| compound | symmetry | case | method | remark | result |
|---|---|---|---|---|---|
| the reaction SiCl3F* → SiCl2F* + Cl* on Co/Si-terminated CoSi2(110) | - | - | RPBE//rev-vdW-DF2 | the reactant is unbound in this method, so this means little | forward activation barrier from the adsorbed reactant 0.76 eV |
| an O vacancy near the interface of HfO2 on Ga-terminated GaAs(001) | - | 1.1 Å into the amorphous HfO2 from interface 2, the lower cation-terminated (001) face of GaAs against HfO2, at a site bonded to 1 Ga + 2 Hf | HSE06 | one site in one model | net spin polarization N↑ − N↓ in charge state 0 0.00 Bohr magnetons; shortest interatomic distance across the vacant site, Ga-Hf, for charge state q = 0 3.18 Å |
| monoclinic (P21/c) ZrO2 with La on 6.25% of the cation sites and W on 3.12% of the cation sites | - | stress-free, one quasi-random Zr29La2WO64 cell | r2SCAN+rVV10 | not checked against measurements | relative energy (polar Pca2_1 phase = 0) -14.1 meV per formula unit |
| antiparallel bilayer of CdI2-type ZnBr2 on HfSe2 midway between AbC AcB and AbC BaC stacking | - | stacking written from the bottom layer up, anion sites capitalized, lattice mismatch fully accommodated by strain | optB86b-vdW | not checked against measurements; sensitive to the choice of valence shells | relative stacking energy (AbC AcB set to zero) 16.90 meV per unit cell; interlayer spacing d (between the facing atomic planes) 3.285 Å |
| hydroxylated cubic bixbyite In2O3(111) (3.4 bridging OH/nm²) | - | C atom (in C2H3O2; bonded to 3 H and C) of reacted acetic acid (split into C2H3O2 (on In) and H (on O)), surface concentration Γ = 0.56 nm⁻² | PBEsol ΔSCF on r2SCAN+rVV10 geometries | other products may be lower | binding energy E_b of the carbon 1s level with respect to the vacuum level of the surface without adsorbates (calibrated to one measured line) 289.96 eV |
| a-In–Ga–Zn–O with cation ratio In:Ga:Zn = 1:4:1 | - | O atom (bonded to 1 In and 2 Ga; 3.85 Å from the defect) at an O vacancy (charge +2; the missing O was bonded to 2 Ga and 1 Zn; nearest metals Ga at 1.9 Å, Zn at 2.1 Å, Ga at 2.6 Å, Ga at 3.4 Å and Ga at 3.4 Å) | r2SCAN | not checked against measurements; a learned potential made the glass; includes a lasting rearrangement of the glass; without the cell's charged background, about 0.2 eV higher per unit of positive charge; with the core hole its sign may differ | initial-state chemical shift of the O 1s binding energy from its mean in the defect-free film -0.15 eV; defect-induced initial-state shift in the O 1s binding energy of the same atom -0.06 eV |
| monoclinic ZrO2 | P2_1/c | substitutional In on the Zr site, charge +1, spin 1, about C1 symmetry, nucleus: O with 3 Zr at 2.05 to 2.18 Å, 2.7 Å from the atom with the most spin | HSE06 | a lower, rearranged state exists | net p-electron spin within the atom's projector augmented-wave sphere 0.063 electrons |
| hexagonal Hf | P6_3/mmc | interstitial F (F_i) diffusion, along the axis of minimum mobility, little anisotropy | PBEsol + harmonic transition-state theory on rescaled r2SCAN geometries and vibrations | not checked against measurements | common logarithm of the diffusion constant in m² s⁻¹ at 100 °C -25.4; common logarithm of the diffusion constant in m² s⁻¹ at 400 °C -17.0; common logarithm of the diffusion constant in m² s⁻¹ at 800 °C -13.1; diffusion E_a (local Arrhenius slope, 400 °C) 1.40 eV; log10 of the diffusion pre-exponential factor D_0 (m²/s) at 400 °C -6.5 |
| transition state in the aqueous cleavage of the Ge-H bond of GeH3-H by F⁻ with NH4⁺ | - | 3 further explicit waters, etchant at 1 mol/L, its parts already together, direct path with no adduct; at this point: Ge-F forms, Ge-H breaks and H transfer | ωB97M-V/SMD//B3LYP-D4 | - | Wiberg bond order between the central Ge and the leaving H 0.29; charge of the central Ge in Knizia's intrinsic atomic orbital scheme 0.73 e; leaving H atom charge (IAO) -0.22 e; Wiberg index for the partially formed Ge-F bond 0.40 |
| low-cristobalite SiO2(101) with 4.9 single silanol groups per square nanometre | - | reaction O-Ni(iPr-amd)* + H2O + H2O → O-Ni(OH)* + HiPr-amd + H2O (co-reactant's ligand exchange; following O-H* + Ni(iPr-amd)2 → O-Ni(iPr-amd)* + HiPr-amd; the grafted Ni is bonded to one O and one OH of the surface; iPr-amd = N,N'-diisopropylacetamidinato), 1.63 nm² surface cell | transition-state theory on RPBE//r2SCAN+rVV10 | r2SCAN+rVV10 missed its lab check on barriers; a higher saddle may lie on the way; a spin crossing wasn't calculated; the products lie above the transition state; the reference surface isn't in its lowest form; the reference surface relaxed to a lower form | log10 of the surface reaction rate constant in s⁻¹, starting from the adsorbed state, at 100 °C 8.6; log10 of the surface reaction rate constant in s⁻¹, starting from the adsorbed state, at 200 °C 9.6; log10 of the surface reaction rate constant in s⁻¹, starting from the adsorbed state, at 300 °C 10.3; log10 of the surface reaction rate constant in s⁻¹, starting from the adsorbed state, at 400 °C 10.7 |
| SiH3Cl* scission to SiH2Cl* + H* over Ni-terminated δ-phase Ni2Si (100) (lattice axes b < a < c) carrying 2.9 preadsorbed PF3 per nm² | - | surface cell area 1.05 nm² | harmonic transition-state theory on optB88-vdW//rev-vdW-DF2 | the same calculation in rev-vdW-DF2 missed its lab check on clean surfaces' barriers | log10 of the reactive sticking coefficient at 300 °C, neglecting site blocking by the layer 0.0 |
| Al(CH3)3* dissociation to Al(CH3)2* and CH3* on Al–Co-terminated CoAl(110) with an adlayer of 14.3 Al atoms nm⁻² | - | surface cell area 0.91 nm² | optB88-vdW//rev-vdW-DF2 | this method puts whole depositions too far uphill; an adsorbed state may be short-lived; it may split as it lands | reaction energy E_rxn, non-interacting separate adsorbates -0.33 eV |
| [Zr(C5H7O2)2(H2O)4]2+ cation in aqueous media | - | square antiprismatic, singlet, ligand bound by 4 carbonyl O; ligand, in any protonation state: acetylacetonate | ωB97M-V/SMD//B3LYP-D4 with no outer waters | - | E_HOMO -9.316 eV; lowest unoccupied molecular orbital (LUMO) energy (state may be diffuse) 0.034 eV; continuum-model energy of solvation -738.0 kJ mol⁻¹; dipole moment (origin at the center of mass) 10.14 D |
| substitutional gallium (Ga_Hf) near the interface in an amorphous HfO2-on-In3GaZn2O8 stack, both layers amorphous | - | distance to interface 1 = 1.4 Å, in a-HfO2, O coordination number 6 | HSE06 | one site in one model; shallow levels aren't counted | most stable defect charge state with the Fermi energy at the amorphous In3GaZn2O8 valence-band edge 0.00 e; most stable charge state when E_F lies at the CBM of a-In3GaZn2O8 -1 e |
| Sb_Ru in a-Ru46W28N26 | - | mean value over the sites sampled | PBEsol on r2SCAN geometries | not checked against measurements; a learned potential made the glass; only 2 sites gave a value | substitutional formation energy referenced to bulk Sb and bulk Ru 0.03 eV |
| vapor-phase conversion of Sn(CH3)4 and GeH4 into SnH(CH3)3 and GeH3CH3 by exchange of ligands | - | - | ωB97M-V//ωB97X-D3(BJ) | not checked against measurements | singlet TS enthalpy relative to isolated reactants (T = 298 K) 280.7 kJ mol⁻¹ |
| bare W(110) | - | C atom (bonded to O and W, and to 3 W of the surface; C-O 1.27 Å, C-W 2.23 Å, C-surface W 2.08 to 2.65 Å) of intact adsorbed W(CO)6, coverage 0.88 per nm² | PBEsol ΔSCF on r2SCAN+rVV10 geometries | its lab check passed, but had no case like this; partly dissociated, with a bond stretched by over 18%; at best metastable, as a reacted form is lower | binding energy of the C 1s photoemission line (zero at the Fermi level, calibrated using one measured line) 285.18 eV |
| amorphous In-Ga oxide (In:Ga = 2:1) | - | O atom (neighbours In at 2.05 Å (which has 5 O), In at 2.13 Å (6 O), In at 2.17 Å (6 O)), defect-free, quenched sample 6 | HSE06 ΔSCF on r2SCAN geometries | not checked against measurements; a learned potential made the glass | O 1s core-level shift (CLS) from the mean O binding energy in the pristine film -0.24 eV |
| Al2O3/In0.5Ga0.5As(001) stack (cation-terminated substrate) | - | As atom (bonded to 1 Si at 2.52 Å, 1 Ga at 2.59 Å and 2 In at 2.63 to 2.67 Å; bonded to the added Si; 1.9 Å into the In0.5Ga0.5As from the interface) at a Ga dangling bond (backed by two As and one O) with Si in place of the Ga (charge +1; spin moment 1 μB; 0.5 Å into the In0.5Ga0.5As from the interface) in a stack | PBEsol ΔSCF on HSE06 geometries | atoms' shifts narrowly missed their lab check; one small model of the interface; the alloy is an ordered stand-in; the defect has rebonded away from its first site | initial-state part of ΔE_B(As 3d) w.r.t. the mean E_B of interior sites in In0.5Ga0.5As with the defect absent 0.58 eV; final-state contribution to the As 3d binding-energy shift relative to the mean line inside defect-free In0.5Ga0.5As -0.11 eV |
| HfZrO4 | Pc | La–Ta complex (La_Zr–Ta_Hf), polar orthorhombic phase, Hf and Zr in alternate (001) planes, charge +1, spin 1/2, about C1 symmetry, nucleus: Hf with 7 O at 2.02 to 2.28 Å, 4.02 Å from the atom with the most spin | r2SCAN on HSE06 geometries | a lower, rearranged state exists | atomic spin population (Voronoi partitioning) 0.007 electrons |
| amorphous In-Ga-Zn oxide (In:Ga:Zn = 1:3:2) | - | O atom (bonded to 1 In, 1 Ga and 2 Zn; 2.91 Å from the defect) at an O vacancy (charge +2; the missing O was bonded to 1 In, 2 Ga and 1 Zn; nearest metals In at 2.1 Å, Zn at 2.3 Å, Ga at 2.4 Å, Ga at 2.4 Å and In at 2.8 Å) | r2SCAN | such values missed their lab check; a learned potential made the glass | oxygen-17 quadrupolar coupling C_Q 2.37 MHz; asymmetry parameter of the nuclear quadrupole interaction 0.61 |
| ZrN | Fm-3m | S trapped at a vacancy of Zr, S next to 1 N | RPBE on rescaled r2SCAN geometries | not checked against measurements; the lowest interstitial has a host atom off its site, which may take a high barrier to reach; in the undisturbed crystal it would dissolve less, bind to vacancies much more strongly and perhaps move faster; the small cell strains the interstitial, raising its energy | interstitial S–vacancy binding energy without zero-point correction (positive = attractive) 1.68 eV; energy released when the vacancy captures an interstitial S atom (positive if exothermic, with r²SCAN zero-point correction) 1.70 eV |
| ferroelectric orthorhombic HfO2 | - | Mg–Ti complex (Mg_Hf–Ti_Hf), lowest-energy configuration for each charge state | DD-r2SCAN | the pair may not be bound; the supercell may bias an open shell's anisotropy; not checked against measurements | algebraically smallest eigenvalue of P_ij, the elastic dipole tensor, in the -3 charge state with E_F at the valence-band edge (positive if the crystal expands) -0.7 eV; P_2 (principal elastic dipole components ordered P_1 ≤ P_2 ≤ P_3, positive = expansive), q = -3, E_F = E_VBM 7.4 eV; maximum eigenvalue of the elastic dipole tensor P_ij for q = -3 and E_F = E_VBM (positive = expansive) 9.2 eV |
| the reaction H2O2* → OOH* + H* on Mo(110) precovered with 10.7 O per nm² | - | 1.12 nm² cell | rev-vdW-DF2 | this method missed its lab check on clean surfaces' barriers; the layer has a lower arrangement that the search missed; any barrier to entering the layer is left out; only an estimate, as no saddle converged | E_TS relative to the gas-phase reactant -0.03 eV |